DFT results

Q: What does HSE06 hybrid DFT give for CsCoCl4 (No. 15)?
A: The computed minimum direct energy gap is 3.32 eV.

Experimentally, CoF3 (rhombohedral VF3 type, R-3c) has an ordered moment of 4.4 μB (for Co, neutron diffraction).
Task: estimate the PBE+U result for CoF3 (No. 12).
Answer: largest site-resolved magnetic moment 3.00 Bohr magnetons, volume magnetization μ0M 0.00 T and energy gain of the FM state over the most stable alternative spin configuration -189 meV per magnetic atom

Task: estimate the DFT (PBE) result for spinel CdAl2O4 (No. 227).
Answer: density ρ 5.05 g/cm3, decomposition energy (negative if stable) 17 meV per atom and cohesion energy 5.28 eV atom⁻¹

Task: estimate the r2SCAN meta-GGA result for NdCu2Si2 (No. 139).
Answer: cell volume per atom 16.4 Å³ per atom

Q: What does a test of r²SCAN's magnetic order (no splitting calculated) give for RbFe2F6 (Pnma)?
A: The average altermagnetic spin splitting (HSE06) is 0.000 eV.

Q: What does r2SCAN meta-GGA give for CeNi2Si2 (I4/mmm)?
A: The largest site-resolved magnetic moment is 0.51 Bohr magnetons, the volume magnetization μ0M is 0.08 T, the magnitude of the spin polarization at the Fermi level is 7 % and the energy gain of the FM state over the most stable alternative spin configuration is 4.5 meV per magnetic atom.

Q: What does HSE06 hybrid DFT give for Y2BiO3Br3 (P21/m)?
A: The computed Eg is 4.81 eV.

Task: estimate the r2SCAN meta-GGA result for Na3AuTe2 (No. 167).
Answer: E_f -0.90 eV atom⁻¹

Task: estimate the r2SCAN meta-GGA result for LiLaMg2 (Fm-3m) (no spin).
Answer: E_f -0.03 eV atom⁻¹

Task: estimate the r2SCAN meta-GGA result for Sc3Ti2Pt3 (No. 193).
Answer: largest site-resolved magnetic moment 0.54 Bohr magnetons, volume magnetization μ0M 0.18 T, magnitude of the spin polarization at the Fermi level 6 % and energy gain of the FM state over the most stable alternative spin configuration 10 meV per magnetic atom

Q: What does DFT (PBE) give for half-Heusler ErPdBi?
A: The cell volume per atom is 25.0 Å³ per atom.

Q: What does HSE06 hybrid DFT give for NaAl(SO4)2 (No. 12)?
A: The computed Eg is 7.80 eV.

Q: What does r²SCAN+rVV10 give for Rb2GeBr6 (No. 164)?
A: The density ρ is 4.22 g/cm3, the decomposition energy (negative if stable) is 44 meV per atom and the cohesion energy is 2.84 eV atom⁻¹.

Task: estimate the r2SCAN meta-GGA result for K7Au2O3I3 (Amm2).
Answer: density ρ 4.40 g/cm3, decomposition energy (negative if stable) 14 meV per atom and cohesion energy 3.02 eV atom⁻¹

Task: estimate the DFT (PBE) result for PbPtS (No. 198).
Answer: E_f -0.34 eV atom⁻¹

Task: estimate the r2SCAN meta-GGA result for VCl2F2 (No. 139) (bands: r2scan).
Answer: frontier d bandwidth Wd 1.58 eV, largest hopping integral in the frontier d bands 0.193 eV, dimension of the network formed by the dominant hoppings tij 2 and spread in frontier d-orbital energies εd 0.21 eV